Computed values

Task: estimate the MS-B86bl result for rock-salt cadmium selenide (remark: doubtful: the average over energy may be far from the value at the Fermi level itself, and can even change the other way).
Answer: density of states N(E) averaged over approximately EF ± 0.2 eV 0.272 states/eV per atom

Q: What does HSE06 give for Ir4 Mo1 Ni2 W5 (Cm) (+1.2% (001) biaxial strain)?
A: The density of states N(E) averaged over approximately EF ± 0.4 eV is 0.565 states/eV per atom.

Q: What does r2SCAN give for O8 Sr2 Ti3 (C2/m)?
A: The mh* (harmonic average over directions) is 2.143 mₑ and the median optical transition energy is 7.239 eV.

Task: estimate the PBEsol result for Cr1 Hf2 Si2 (C2/m) (in the ferromagnetic phase).
Answer: magnetization M 0.15 μB per atom

Q: What does r2SCAN give for B1 Ce1 Ir3 (Pm-3m)?
A: The density of states N(E) averaged over approximately EF ± 0.2 eV is 1.125 states/eV per atom, the spin polarisation of the electronic states near the Fermi level is 74.35 % and the largest atomic spin magnetic moment is 0.410 μ_B.

Task: estimate the GLLB-SC result for As1 Au2 Cs4 P1 (Amm2) (under uniaxial strain of -2.4% in the [100] direction).
Answer: theoretical bandgap 2.18 eV

Q: What does LDA give for H2 S2 Sr1 (P-3m1)?
A: The shear modulus (VRH average) is 7.26 GPa, the polycrystalline Young's modulus (Hill) is 19.53 GPa, the C11 is 38.41 GPa, the C12 is 24.93 GPa and the C13 is 12.03 GPa.

Q: What does PET-OMat-S (machine-learned potential) give for Mn1 Re1 Ta4 V1 W1 (Pmm2)?
A: The enthalpy of formation is -0.20 eV per atom.